Calculated properties

compound	case	functional	remark	result
clean (100)-oriented TiN surface	reaction CHO2* + H2 → HCOOH + H* at a full inhibitor layer of HCOOH (bound by HCOOH → CHO2* + ½ H2; 5.6 per nm²), supercell area 1.78 nm², p_gas = 10 Pa	transition-state theory on rev-vdW-DF2//r2SCAN+rVV10	r2SCAN+rVV10 missed its lab check on layers' densities and losses; a higher saddle may lie on the way	log10(r_net / s⁻¹) per site at 150 °C, competing reactions neglected -24.9; log10(r_net / s⁻¹) per site at 250 °C, competing reactions neglected -18.7; log10(r_net / s⁻¹) per site at 350 °C, competing reactions neglected -14.5; log10(r_net / s⁻¹) per site at 450 °C, competing reactions neglected -11.6
clean (100) surface of copper	reaction Ru(EtCp)2 → C14H17Ru* + H* (by C-H scission; Ru(EtCp)2 = bis(ethylcyclopentadienyl)ruthenium) at a full inhibitor layer of aniline (bound by aniline → C6H6N* + ½ H2; 3.9 per nm²), supercell area 1.01 nm², p_gas = 10 Pa	transition-state theory on r2SCAN+rVV10	not checked against measurements; assumes that the H is carried off; crowded by its periodic images; with estimated vibrations	log10(r_net / s⁻¹) per site at 150 °C, competing reactions neglected -23.3; log10(r_net / s⁻¹) per site at 250 °C, competing reactions neglected -19.0; log10(r_net / s⁻¹) per site at 350 °C, competing reactions neglected -16.1
amorphous HfO2 surface with an OH density of 6.7 nm⁻²	reaction O-H* + Hf(NMe2)4 → O-Hf(NMe2)3* + HNMe2 (Hf(NMe2)4 = tetrakis(dimethylamido)hafnium) at a full inhibitor layer of (3-aminopropyl)triethoxysilane (bound by APTES + H* → SiC7H18NO2* + C2H6O; 1.7 per nm²), supercell area 1.19 nm², p_gas = 10 Pa	transition-state theory on optB88-vdW//r2SCAN+rVV10	not checked against measurements; from a constrained structure, not a true saddle; one patch of a glass that a learned potential made; the separated products may be too high; the true top may be higher; with estimated vibrations	log10(r_net / s⁻¹) per site at 150 °C, competing reactions neglected -10.9; log10(r_net / s⁻¹) per site at 250 °C, competing reactions neglected -9.8; log10(r_net / s⁻¹) per site at 350 °C, competing reactions neglected -9.1
clean (110) surface of tungsten	reaction [C8H17S]* + Hf(NMe2)4 → NMe2* + [C8H17S]Hf(NMe2)3 (Hf(NMe2)4 = tetrakis(dimethylamido)hafnium) at a full inhibitor layer of 1-octanethiol (bound by OctSH → C8H17S* + ½ H2; 6.1 per nm²), less one molecule per cell,, supercell area 1.48 nm², p_gas = 10 Pa	transition-state theory on optB88-vdW//r2SCAN+rVV10	not checked against measurements; an inhibitor lifts off the surface, over an unknown barrier; from a constrained structure, not a true saddle; the final products' energy is unknown; with estimated vibrations	log10(r_net / s⁻¹) per site at 150 °C, competing reactions neglected -75.2; log10(r_net / s⁻¹) per site at 250 °C, competing reactions neglected -62.1; log10(r_net / s⁻¹) per site at 350 °C, competing reactions neglected -53.2
amorphous SiO2 with a methylated surface, used as a model of SiOCH, having 2.8 Si-CH3 and 1.4 OH per square nanometer	reaction O-H* + CCTBA → O-Co2(CO)6(C6H10·H)* (CCTBA = dicobalt hexacarbonyl tert-butylacetylene), supercell area 1.45 nm², p_gas = 10 Pa	transition-state theory on r2SCAN+rVV10	this method missed its lab check on sticking probabilities; a lower path may exist; one patch of a glass that a learned potential made; the product can fall back, so it assumes a further step that takes 1 s; the slab may have a lower form; with estimated vibrations	log10(r_net / s⁻¹) per site at 150 °C, competing reactions neglected -20.1; log10(r_net / s⁻¹) per site at 250 °C, competing reactions neglected -19.2; log10(r_net / s⁻¹) per site at 350 °C, competing reactions neglected -18.7; log10(r_net / s⁻¹) per site at 450 °C, competing reactions neglected -18.4
(2×2)-O/Ru(0001) with 1/4 ML of O at hcp sites	reaction Ru(EtCp)2 → C14H17Ru* + H* (by C-H scission, with the H going to the surface's O; Ru(EtCp)2 = bis(ethylcyclopentadienyl)ruthenium) at a full inhibitor layer of butanethiol (bound by BuSH → C4H9S* + ½ H2; 5.7 per nm²), supercell area 1.76 nm², p_gas = 10 Pa	transition-state theory on optB88-vdW//r2SCAN+rVV10	not checked against measurements; from a constrained structure, not a true saddle; the final products' energy is unknown; the inhibitors move aside, over an unknown barrier; with estimated vibrations	log10(r_net / s⁻¹) per site at 150 °C, competing reactions neglected -53.0; log10(r_net / s⁻¹) per site at 250 °C, competing reactions neglected -43.0; log10(r_net / s⁻¹) per site at 350 °C, competing reactions neglected -36.3
amorphous Al2O3 surface with an OH density of 7.2 nm⁻²	reaction O-H* + InCp → O-In* + CpH (InCp = (cyclopentadienyl)indium) at a full inhibitor layer of aniline (bound by aniline + OH* → C6H6N* + H2O; 4.5 per nm²), less one molecule per cell,, supercell area 1.11 nm², p_gas = 10 Pa	transition-state theory on rev-vdW-DF2//r2SCAN+rVV10	not checked against measurements; one patch of a glass that a learned potential made; the slab has a lower form; with estimated vibrations	log10(r_net / s⁻¹) per site at 150 °C, competing reactions neglected -6.5; log10(r_net / s⁻¹) per site at 250 °C, competing reactions neglected -5.2; log10(r_net / s⁻¹) per site at 350 °C, competing reactions neglected -4.3
clean (110) surface of molybdenum	reaction MoF6 → MoF4* + F* + F* at a full inhibitor layer of ethanol (bound by EtOH → C2H5O* + ½ H2; 5.9 per nm²), supercell area 1.54 nm², p_gas = 10 Pa	transition-state theory on r2SCAN+rVV10	not checked against measurements; an upper limit; the adsorbed precursor is ionized, so this holds only at about one per cell; the inhibitors move aside, over an unknown barrier; with estimated vibrations	log10(r_net / s⁻¹) per site at 250 °C, competing reactions neglected 4.2; log10(r_net / s⁻¹) per site at 400 °C, competing reactions neglected 4.1; log10(r_net / s⁻¹) per site at 550 °C, competing reactions neglected 4.1